Computed values

With MACE-MPA-0 (machine-learned potential), we obtain for V2MoRu3 (space group No. 123) a formation energy of -0.15 eV per atom.
With DFT-LDA, we obtain for TiCoAs (space group No. 62) (remark: doubtful: it includes the strain energy of another functional's geometry) a formation energy of -0.88 eV per atom.
Calculations on IrRu3Cu2 (space group No. 164) with DFT-LDA (remark: doubtful: it includes the strain energy of another functional's geometry) yield a formation energy of 0.15 eV per atom.
With DFT-LDA, we obtain for MgCu5 (space group No. 12) (remark: doubtful: it includes the strain energy of another functional's geometry) a formation energy of -0.02 eV per atom.
Calculations on Fe3Pt4Cu (space group P4/mmm) with SevenNet-l3i5 (machine-learned potential) yield a formation energy of -0.22 eV per atom.
Calculations on TlCuF3 (space group No. 140) with r²SCAN yield a formation energy of -1.85 eV per atom.
With PET-MAD-S 1.6 (machine-learned potential), we obtain for SnPb3 (space group No. 122) a formation energy of 0.09 eV per atom.
With r²SCAN, we obtain for Co2PdNi (space group No. 156) a formation energy of 0.06 eV per atom.
With PET-MAD-S 1.6 (machine-learned potential), we obtain for TiIrZn2 (space group No. 216) a formation energy of -0.47 eV per atom.
With MACE-MPA-0 (machine-learned potential), we obtain for Ir4Ni (space group No. 166) a formation energy of 0.02 eV per atom.
Calculations on BaPdP (space group No. 187) with GGA-PBEsol yield a formation energy of -0.99 eV per atom.
Calculations on BaPtAl2 (space group No. 63) with r2SCAN+SOC yield a formation energy of -0.85 eV per atom.
Calculations on In2MnTi2S6 (space group No. 12) with SevenNet-l3i5 (machine-learned potential) yield a formation energy of -0.90 eV per atom.
With DFT-LDA, we obtain for MnNi3 (space group No. 139) (remark: not the ground state; doubtful: it includes the strain energy of another functional's geometry) a formation energy of 0.02 eV per atom.
With SevenNet-0 (machine-learned potential), we obtain for Sr4InAu3N4 (space group No. 107) a formation energy of -0.32 eV per atom.
With PET-OMAD-S (machine-learned potential), we obtain for HfZr4CN4 (space group No. 44) a formation energy of -1.79 eV per atom.
Calculations on MgMnSi (space group P4/nmm) with DFT-LDA (remark: doubtful: it includes the strain energy of another functional's geometry) yield a formation energy of -0.24 eV per atom.
Calculations on ordered Mg0.5Zn0.5SiP2 (space group No. 82) with HSE yield a formation energy of -0.42 eV per atom.
Calculations on TiTa2Mo (space group No. 71) with PET-MAD-S 1.6 (machine-learned potential) yield a formation energy of -0.11 eV per atom.
Calculations on Nb5Se2 (space group No. 139) with r2SCAN+D3(BJ) yield a formation energy of -0.53 eV per atom.
Calculations on Fe5Ni3B4 (space group No. 38) with optPBE-vdW (remark: doubtful: it includes the strain energy of another functional's geometry) yield a formation energy of -0.21 eV per atom.
With r2SCAN+SOC, we obtain for NbIr3 (space group No. 194) a formation energy of -0.67 eV per atom.
Calculations on Sc6Bi2SbSe3 (space group No. 12) with r2SCAN+D3(BJ)+SOC yield a formation energy of -1.39 eV per atom.
Calculations on ordered Mg0.5Cd0.5S0.75Se0.25 (space group No. 8) with GGA-PBEsol yield a formation energy of -1.00 eV per atom.
Calculations on SnAg2InBi (space group No. 156) with r²SCAN yield a formation energy of 0.07 eV per atom.
Calculations on W6Mo3Cr3C2N10 (space group No. 8) with GGA-PBEsol yield a formation energy of -0.44 eV per atom.
With SOGGA, we obtain for Mg5Zn4Al4 (space group No. 87) (remark: doubtful: it includes the strain energy of another functional's geometry) a formation energy of -0.01 eV per atom.
Calculations on Ga3N2P (space group P3m1) with HSE (remark: doubtful: it includes the strain energy of another functional's geometry) yield a formation energy of -0.27 eV per atom.
With r²SCAN, we obtain for LaIrZn (space group P-6m2) a formation energy of -0.61 eV per atom.
Calculations on Ag3Sn (space group P63/mmc) with WC yield a formation energy of -0.04 eV per atom. Measurements on Ag3Sn (ε, Pmmn) find a formation enthalpy of -16.7 kJ/mol (298 K, nominal composition Ag0.744Sn0.256, tin solution calorimetry).
With r²SCAN, we obtain for CaLa2Pd2 (space group No. 127) a formation energy of -0.68 eV per atom.
Calculations on PtPd2Al (space group No. 140) with r²SCAN yield a formation energy of -0.69 eV per atom.